DFT results

rev-vdW-DF2 gives NiCoN2Cl2 (Amm2) (on the lattice of NiZnN2Cl2) an average DOS within approximately ±0.2 eV of the Fermi level of 0.578 states/eV per atom, a near-EF spin polarization of -0.44 % and a maximum local spin moment of 0.482 μ_B.

DFT-PBEsol gives Pd1 Pt1 V6 (Pm-3, cubic) ((001) biaxial strain, ε = +0.75%) an average DOS within approximately ±0.2 eV of the Fermi level of 1.410 states/eV per atom, a strain energy Es of 1.984 meV per atom and an average in-plane normal stress (+ tensile, − compressive) of 3.267 GPa.

revPBE gives Na2 Zn1 (I4/mcm, tetragonal) (in the Na2Au lattice) (remark: doubtful) an average DOS within approximately ±0.2 eV of the Fermi level of 0.402 states/eV per atom.

DFT-PBE gives NaCl-type ZnTe an average DOS within approximately ±0.2 eV of the Fermi level of 0.489 states/eV per atom and a mean carrier speed at the Fermi energy of 6.497 10⁵ m/s.

DFT-PBE predicts that Sn1 Ti2 (P6_3/mmc, hexagonal) ((0001) biaxial strain, ε = +0.5%) (remark: doubtful) has an average DOS within approximately ±0.2 eV of the Fermi level of 0.607 states/eV per atom.

DFT-PBEsol gives B11 TiAg an average DOS within approximately ±0.2 eV of the Fermi level of 0.495 states/eV per atom.

GFN1-xTB (tight binding) gives MoNbSe4 (P-6m2) (-1.6% biaxial strain in the (0001) plane) an average DOS within approximately ±0.2 eV of the Fermi level of 0.786 states/eV per atom, a strain energy Es of 3.908 meV per atom and an average in-plane normal stress (+ tensile, − compressive) of -2.253 GPa.

RPBE gives Pt3NiGeSi3 (Pm) (+1% uniaxial strain along [100]) an average DOS within approximately ±0.2 eV of the Fermi level of 0.276 states/eV per atom.

DFT-PBE predicts that N3 Nb1 Zr2 (I4/mmm, tetragonal) (ε_[001] = +1%, uniaxial) has an average DOS within approximately ±0.2 eV of the Fermi level of 0.405 states/eV per atom, a strain energy Es of 1.664 meV per atom and a stress along the uniaxial loading direction (positive for tension) of 4.611 GPa.

DFT (r2SCAN) gives ordered Ta0.2Nb0.8As (C2/m, monoclinic) an average DOS within approximately ±0.2 eV of the Fermi level of 0.549 states/eV per atom.

DFT (LDA) predicts that Ge-IV has an average DOS within approximately ±0.2 eV of the Fermi level of 0.229 states/eV per atom.

DFT-PBEsol predicts that Al2 Ba1 O6 Ru1 (R32, rhombohedral) has an average DOS within approximately ±0.2 eV of the Fermi level of 0.366 states/eV per atom.

DFT-PBE predicts that Mo1 N1 W1 (I4_1md, tetragonal) (+2% strain along [110], no Poisson relaxation) has an average DOS within approximately ±0.2 eV of the Fermi level of 0.625 states/eV per atom, a strain energy Es of 7.856 meV per atom and a stress along the uniaxial loading direction (positive for tension) of 10.11 GPa.

DFT (r2SCAN) predicts that N1 Tc1 (P6_3/mmc, hexagonal) has an average DOS within approximately ±0.2 eV of the Fermi level of 0.615 states/eV per atom and a mean carrier speed at the Fermi energy of 5.627 10⁵ m/s.

WC predicts that B2 Cr1 Zr2 (P4/mbm, tetragonal) (ISPIN = 1) has an average DOS within approximately ±0.2 eV of the Fermi level of 0.722 states/eV per atom.

DFT-PBE gives Bi1 Mg1 Sb1 Y1 (P4/nmm, tetragonal) an average DOS within approximately ±0.2 eV of the Fermi level of 0.544 states/eV per atom.

DFT (r2SCAN) predicts that Be2 Ta1 (Fd-3m, cubic) has an average DOS within approximately ±0.2 eV of the Fermi level of 0.522 states/eV per atom.

DFT (LDA) gives As2 Pd2 Sr1 (I4/mmm, tetragonal) an average DOS within approximately ±0.2 eV of the Fermi level of 0.369 states/eV per atom.

DFT (r2SCAN) predicts that Hf1 N4 Nb1 Ti1 W1 (P2/m, monoclinic) has an average DOS within approximately ±0.2 eV of the Fermi level of 0.409 states/eV per atom.

PBE+D3(BJ) gives As1 Sb1 Si1 Zn1 (R3m, rhombohedral) ((0001) biaxial strain, ε = -0.5%) an average DOS within approximately ±0.2 eV of the Fermi level of 0.339 states/eV per atom and a mean carrier speed at the Fermi energy of 4.404 10⁵ m/s.

DFT-PBE gives Pd (Fm-3m) an average DOS within approximately ±0.2 eV of the Fermi level of 2.227 states/eV per atom, a mean carrier speed at the Fermi energy of 2.757 10⁵ m/s, a shear modulus (VRH average) of 42.71 GPa, a modulus of elasticity (Hill average) of 118.2 GPa, a c11 of 200.2 GPa and a c12 of 152.5 GPa. Measurements on Pd (Fm-3m) find a shear modulus of 44 GPa (fcc), a Young's modulus of 117 GPa (fcc), a C11 of 227.1 GPa (single crystal, 300 K) and a C12 of 176.04 GPa (single crystal, 300 K).

PW91 gives N2 Nb1 Ti1 (R-3m, rhombohedral) an average DOS within approximately ±0.2 eV of the Fermi level of 0.433 states/eV per atom and a mean carrier speed at the Fermi energy of 7.054 10⁵ m/s.

PBE+D3(BJ) predicts that Al1 B1 P2 (P-3m1, trigonal) (at p = 0.5 GPa) has an average DOS within approximately ±0.2 eV of the Fermi level of 0.297 states/eV per atom.

DFT-PBE gives Hf3 Mo1 N4 (Cmmm, orthorhombic) an average DOS within approximately ±0.2 eV of the Fermi level of 0.233 states/eV per atom.

DFT-PBE predicts that Al3 Ni1 Rh1 (P3m1, trigonal) has an average DOS within approximately ±0.2 eV of the Fermi level of 0.408 states/eV per atom.

DFT-PBEsol gives Si2 Sn1 (P-3m1, trigonal) (in the GeSi2 lattice) an average DOS within approximately ±0.2 eV of the Fermi level of 0.101 states/eV per atom.

DFT-PBE gives FePt2Ni (P4/mmm) (at 1.5 GPa) an average DOS within approximately ±0.2 eV of the Fermi level of 0.844 states/eV per atom, a mean carrier speed at the Fermi energy of 3.439 10⁵ m/s, a near-EF spin polarization of -55.31 %, a maximum local spin moment of 3.167 μ_B, a free-carrier plasma energy averaged over all directions of 5.938 eV and a basal-plane Drude plasma energy ħω_p of 6.074 eV.

DFT-PBEsol gives Ge1 Si1 Ti1 Zr1 (Pmm2, orthorhombic) (ε_[100] = -1.5%, uniaxial) an average DOS within approximately ±0.2 eV of the Fermi level of 0.516 states/eV per atom, a mean carrier speed at the Fermi energy of 3.820 10⁵ m/s, a strain energy Es of 1.958 meV per atom and a stress along the uniaxial loading direction (positive for tension) of -2.360 GPa.

DFT (r2SCAN) predicts that CoAl2 (P-3m1) has an average DOS within approximately ±0.2 eV of the Fermi level of 0.444 states/eV per atom, a mean carrier speed at the Fermi energy of 5.504 10⁵ m/s, a near-EF spin polarization of -22.01 % and a maximum local spin moment of 0.983 μ_B.

DFT-PBE gives B1 In1 P2 (R3m, rhombohedral) ((10-10) biaxial strain, ε = -1.5%) an average DOS within approximately ±0.2 eV of the Fermi level of 0.068 states/eV per atom, a strain energy Es of 4.920 meV per atom and an average in-plane normal stress (+ tensile, − compressive) of -2.775 GPa.

revPBE+D3(BJ) gives KCuCl3 (Pm-3m) (on the lattice of KCdCl3) an average DOS within approximately ±0.2 eV of the Fermi level of 0.467 states/eV per atom and a maximum local spin moment of 0.000 μ_B.

rev-vdW-DF2 predicts that Mo1 S2 Se4 Sn2 (P-3m1, trigonal) has an average DOS within approximately ±0.2 eV of the Fermi level of 0.234 states/eV per atom.